{"compound": "V2Si3C3H2S4", "space_group": "P3m1, #156", "method": "DFT-r2SCAN", "V/N [Å3/atom]": 13.8}
{"compound": "Zn3O2Te", "space_group": "P1", "method": "r2SCAN+rVV10", "magnetization M [μ_B/atom]": 0.01}
{"compound": "CuMgV2O6", "space_group": "C2221", "method": "r2SCAN+U", "remark": "the magnetic order is undecided", "magnetization M [μ_B/atom]": 0.10}
{"compound": "Bi5NiRh4", "space_group": "C2/c, #15", "method": "r2SCAN+rVV10", "V/N [Å3/atom]": 20.4}
{"compound": "As2CaO6", "space_group": "P-31m, #162", "method": "r2SCAN+rVV10", "modulus of elasticity in shear [GPa]": 75, "elastic modulus [GPa]": 190}
{"compound": "CaCoMgS4Sn", "space_group": "Cmc2_1, #36", "method": "DFT-r2SCAN", "magnetization M [μ_B/atom]": 0.00}
{"compound": "AgAs2P", "space_group": "I-42d", "system": "(102) surface", "method": "r2SCAN+rVV10", "remark": "may be polar", "surface formation energy [J m-2]": 0.54}
{"compound": "MnPd4", "space_group": "I4/m", "method": "DFT-r2SCAN", "maximum magnetic moment on an individual atom [μB]": 4.21, "saturation magnetization [T]": 0.00, "magnitude of the spin polarization at the Fermi level [%]": 0.00, "energy by which FM order is favored over the best competing order [meV per magnetic atom]": -38}
{"compound": "Pd3S6Sb2", "space_group": "R-3m, #166", "system": "no spin", "method": "vdW-DF3-opt2", "ρ_calc [g/cm3]": 4.28}
{"compound": "AsCa2S2Sc", "space_group": "I4/mmm, #139", "method": "r2SCAN+rVV10", "formation enthalpy [eV/atom]": -2.13}
{"compound": "Hg2O7Ru2", "space_group": "Fd-3m, #227", "method": "r2SCAN+rVV10", "formation enthalpy [eV/atom]": -0.91}
{"compound": "LaN6NbTa2", "space_group": "Pnma, #62", "method": "DFT-r2SCAN", "V/N [Å3/atom]": 13.3}
{"compound": "CuO3Ru", "space_group": "Imm2, #44", "method": "DFT-r2SCAN", "magnetization M [μ_B/atom]": 0.30}
{"compound": "Ni7O8", "space_group": "P-3m1, #164", "method": "r2SCAN+U", "V/N [Å3/atom]": 9.5}
{"compound": "TaMn2C2", "space_group": "R-3m", "method": "DFT-PBEsol", "V/N [Å3/atom]": 10.3}
{"compound": "N3VW", "space_group": "Pca2_1, #29", "method": "r2SCAN+rVV10", "ρ_calc [g/cm3]": 9.58, "energy relative to competing phases [meV/atom]": 75, "cohesive energy [eV/atom]": 6.36}
{"compound": "MgBe6C2N2", "space_group": "I4/mmm", "method": "DFT-r2SCAN", "V/N [Å3/atom]": 7.3}
{"compound": "Co2FeGa", "space_group": "Fm-3m, #225", "method": "DFT-r2SCAN", "compression modulus [GPa]": 203}
{"compound": "Fe3MnO12Y4", "space_group": "Pc, #7", "method": "DFT-HSE06", "average altermagnetic splitting ⟨ΔE⟩ from HSE06 [eV]": 0.012}
{"compound": "CrCoGa", "space_group": "P-3m1", "method": "DFT-r2SCAN", "ρ_calc [g/cm3]": 7.98, "cohesive energy [eV/atom]": 3.82, "DOS at E_F [per eV per atom]": 0.44}
{"compound": "CuCoF3", "space_group": "Pmma", "method": "r2SCAN+U", "V/N [Å3/atom]": 13.1}
{"compound": "Pt2Al3Si", "space_group": "Pn-3m", "system": "(221) surface", "method": "DFT-r2SCAN", "surface formation energy [J m-2]": 1.48}
{"compound": "FePd2", "space_group": "Cmmm", "method": "PBEsol+DMFT at 600 K with a fixed double counting", "DMFT magnetic-ion character of the band-edge states (lesser of the two edge values, 0 if there is no gap or a broad band defines it) [%]": 0.00, "DMFT average long-lived local moment per Fe atom [μB]": 2.94}
{"compound": "Bi5Au2S3", "space_group": "Cmmm", "system": "no spin", "method": "r2SCAN+rVV10", "V/N [Å3/atom]": 25.6}
{"compound": "GeTcO4", "space_group": "Pmn21", "method": "DFT-HSE06", "maximum magnetic moment on an individual atom [μB]": 1.64, "saturation magnetization [T]": 0.00, "energy by which FM order is favored over the best competing order [meV per magnetic atom]": -145}
{"compound": "Ga2MoO5", "space_group": "Pnnm", "method": "DFT-r2SCAN", "V/N [Å3/atom]": 12.7}
{"compound": "B6F6N6NiTi", "space_group": "P312, #149", "method": "r2SCAN+rVV10", "compression modulus [GPa]": 94}
{"compound": "PtSr3Te4", "space_group": "P2_1/m, #11", "method": "DFT-r2SCAN", "V/N [Å3/atom]": 34.2}
{"compound": "As8Mn7Ni8Ta", "space_group": "Pm, #6", "method": "DFT-r2SCAN", "remark": "the magnetic order is undecided", "maximum magnetic moment on an individual atom [μB]": 3.87, "saturation magnetization [T]": 0.40, "magnitude of the spin polarization at the Fermi level [%]": 21, "energy by which FM order is favored over the best competing order [meV per magnetic atom]": -21}
{"compound": "IrSnZr2", "space_group": "P2_1/m, #11", "method": "DFT-r2SCAN", "ρ_calc [g/cm3]": 9.44, "energy relative to competing phases [meV/atom]": 101, "cohesive energy [eV/atom]": 6.15, "DOS at E_F [per eV per atom]": 0.64}
{"compound": "HfLaO6Sb", "space_group": "R-3m, #166", "method": "r2SCAN+rVV10", "V/N [Å3/atom]": 14.2}
{"compound": "half-Heusler AsHfIr", "method": "DFT-r2SCAN", "formation enthalpy [eV/atom]": -1.02}